First-principles data

HfWTi$_2$O$_8$ in P$\bar{4}$m2, tetragonal, biaxially strained by +1% in the (110) plane by DFT-PBEsol (remark: doubtful) -> D(E) averaged from about 0.4 eV below to about 0.4 eV above E$_F$ 0.449 states/eV per atom, spin polarisation in the vicinity of the Fermi level 38.83 %
ordered Sn$_{0.5}$Ge$_{0.5}$O$_2$ in Pmn2$_1$, orthorhombic by DFT (LDA) -> average electron effective mass 0.19 m0
TaSi$_7$C$_8$ in R3m, rhombohedral, uniaxially strained by +0.8% along [0001] by DFT-PBE -> elastic strain energy 1.004 meV/atom, uniaxial stress (+ tensile, − compressive) 3.759 GPa
TiAl5 in P-3m1 by DFT-PBE -> D(E) averaged from about 0.4 eV below to about 0.4 eV above E$_F$ 0.547 states/eV per atom
Cd$_2$AsCl in P3m1, trigonal, biaxially strained by -1.2% in the (0001) plane by DFT-PBE -> lattice parameter along the a axis 4.438 Å, unit cell dimension c 7.136 Å, density 4.572 g/cc, average nearest-neighbour interatomic distance 2.631 Å, shortest As nearest-neighbour distance 2.567 Å, longest As–neighbour distance in the first coordination sphere 2.578 Å
Fe2PtNi9 in P4/mmm, +3% biaxial strain in the (100) plane by DFT-PBEsol -> mean atomic volume 11.2 Å³/atom
Sn$_2$CO$_6$ in C222, orthorhombic by DFT-PBE -> longest C–neighbour distance in the first coordination sphere 1.396 Å
HAlO$_2$, freestanding sheet, uniaxial ΔL/L$_0$ = -1.2% along the in-plane direction orthogonal to a shortest lattice vector by r2SCAN+D4 (remark: doubtful: the differences between the cells may be largely numerical noise or rounding) -> hole eff. mass (directional harmonic avg.) 0.774 m0